compound & space group & theory & result \\
\hline
La$_{3}$Al$_{3}$Si & Imm2, No. 44 & r2SCAN & C$_{11}$ 120 GPa; C$_{12}$ 31.1 GPa; C$_{13}$ 25.2 GPa; C$_{22}$ 80.3 GPa; C$_{23}$ 36.8 GPa; C$_{33}$ 123 GPa \\
Hf$_{2}$CuGe$_{2}$ & C2/m, No. 12 & r2SCAN & C$_{11}$ 246 GPa; C$_{12}$ 111 GPa; C$_{13}$ 70.9 GPa; C$_{22}$ 226 GPa; C$_{23}$ 124 GPa; C$_{33}$ 258 GPa \\
tin(IV) sulfate & P2$_{1}$/c, No. 14 & r2SCAN & C$_{11}$ 110 GPa; C$_{12}$ 26.4 GPa; C$_{13}$ 32.3 GPa; C$_{22}$ 123 GPa; C$_{23}$ -4.8 GPa; C$_{33}$ 136 GPa \\
YFeF6 & R-3 & r2SCAN+U & C$_{15}$ -5.0 GPa \\